Simulation summary

When the reaction Si-H* + BuSH → Si-SBu* + H2 (BuSH = butanethiol) on α-cristobalite SiO2(101) slab with 4.9 Si-H terminations per nm² of surface (1.63 nm² cell) is calculated with ωB97M-V//r²SCAN+rVV10 (remark: not checked against measurements), the energy of the adsorbed products relative to the separated reactants is -0.78 eV, the reaction energy from the separated reactants to the separated products is -0.75 eV and the energy of desorption of the volatile product is 0.03 eV.

When the reaction cyclo[CH(O)CHCHCHCHCH]* → C6H6* + O* on Mo(321) is calculated with RPBE//rev-vdW-DF2 (remark: not checked against measurements), the reaction energy relative to isolated adsorbed species, without coadsorbate interactions is -1.52 eV.

When the decomposition of surface-bound CH3C(C)CHC(CH2)CH2 to surface-bound CH3C(C)CC(CH2)CH2 and hydrogen adatom on Ru(10-15) is calculated with optB88-vdW//rev-vdW-DF2 (remark: not checked against measurements), the reaction energy relative to isolated adsorbed species, without coadsorbate interactions is 0.18 eV.

We ran RPBE//r²SCAN+rVV10 on the ligand transfer F* + Si(CH3)4 → CH3* + SiF(CH3)3, which hands CH3 to a top Hf atom (originally bonded to 5 F and 3 O) on fluorinated m-HfO2(-111) with 18.3 F/nm² (1.31 nm² cell) (remark: not checked against measurements; other bonds change too; the product has a lower form; the starting site has a lower form; the surface is metastable, as it has a lower form) and found that its reaction energy from the separated reactants to the separated products is 1.64 eV and its E_des(product) is -0.51 eV.

When the reaction cyclo[C(CH3)CHC(CH3)OSiO]* → SiOC(CH3)(CHC(CH3)(O))* on Rh(111) is calculated with rev-vdW-DF2 (remark: not checked against measurements), the reaction energy relative to isolated adsorbed species, without coadsorbate interactions is 0.14 eV.

When the reaction TiCpCl2* → TiCl2* + (Cp)* on Si-terminated C54-TiSi2(111) is calculated with RPBE//rev-vdW-DF2 (remark: this method puts whole depositions too far uphill; the surface itself rearranges), the reaction energy relative to isolated adsorbed species, without coadsorbate interactions is 0.41 eV.

We ran r²SCAN+rVV10//rev-vdW-DF2 on the reaction Al(Me-amd)I2* → Al(Me-amd)I* + I* on Al-terminated θ-CuAl2(001) (Me-amd: N,N'-dimethylacetamidinate) (remark: this method puts whole depositions too far uphill) and found that its reaction energy relative to isolated adsorbed species, without coadsorbate interactions is -0.01 eV.

When the etch step (*Si)2SiF2 + F(g) → (*Si)SiF3 + *Si• (F• breaking the Si-Si back bond; once the site has reacted with 1 F2) on Si(100)-(2×1), with one F on each dimer atom (1.18 nm² cell) is calculated with rev-vdW-DF2//r²SCAN+rVV10 (remark: not checked against measurements; its electronic state is in doubt), the energy of reaction, separated reactants to product is -4.18 eV.